* tetragonal intermetallic NbV2Mo [P4/mmm, no. 123], neutral Nb_Mo, 32-atom cell, from the pure elements: DFT (r2SCAN) ΔEf 0.45 eV
* Y4AlCl5 [P-1], neutral Al interstitial, 30-atom cell, from the pure elements: DFT (PBEsol) ΔEf 1.10 eV
* tetragonal CaNiCuSi2 (calcium nickel copper silicide) [I-4m2, no. 119], neutral V_Ni, 25-atom cell, from the pure elements: DFT (PBEsol) ΔEf 1.80 eV
* orthorhombic TaNb2MoSe8 (tantalum niobium molybdenum selenide) [Pmm2, no. 25], neutral Mo_Se (site 4 of 4), 24-atom cell, from the pure elements: PET-MAD-S 1.6 (machine-learned potential) (remark: doubtful: it includes the strain energy of another functional's geometry) ΔEf 4.45 eV